DFT results

Formula; Symmetry; Method; Result
Y3Pd2Ga3Ge; P-62m; r²SCAN; "Pd–Ga nearest-neighbor distance 2.74 Å; Ga–Ge nearest-neighbor distance 2.76 Å; Y–Ge nearest-neighbor distance 2.93 Å"
Mn₂Ni₉Ga; #123; r²SCAN; "spectral width of the hyperbolic regime 0.00 eV; mean imaginary part of the interband dielectric function from 800 to 2500 nm 35"
Ag2SnTe3; Imm2; r2SCAN+rVV10; "C44 18.2 GPa; C55 17.1 GPa; C66 5.8 GPa"
C₁₁H₁₅N₃O₂; #15; r2SCAN+rVV10 shifted to the HSE06 gap; "long-wavelength refractive index 1.84; ε_∞ 3.37; RI at 589 nm 1.93; optical anisotropy Δn in the long-wavelength limit 0.551; optical anisotropy Δn (589 nm) 0.695; Abbe no. 10"
BiFe₂SnO₆; #1; r2SCAN+U; "average Bader charge of Bi 1.99 e; average Bader charge of Fe 1.67 e; average Bader charge of Sn 2.51 e; average Bader charge of O -1.31 e"
Ag6ZnSb; P-1; r²SCAN; "Ag 4d orbital occupancy per atom 9.9; barycentre of the filled part of the Ag 4d band referenced to the Fermi energy -4.92 eV; Zn 3d orbital occupancy per atom 10; barycentre of the filled part of the Zn 3d band referenced to the Fermi energy -7.54 eV; Sb 5s orbital occupancy per atom 1.8; barycentre of the filled part of the Sb 5s band referenced to the Fermi energy -9.46 eV"
Cs₄Ti₃S₁₄; #15; r2SCAN+rVV10; "m_n* at 15° to the bc-plane normal 0.75 m_e; m_e* (15° from [001]) 20 m_e; electron effective mass along the b axis 44 m_e"
NdPdSn; #189; r²SCAN; density of states at the Fermi level with spin-orbit coupling 0.32 per eV per atom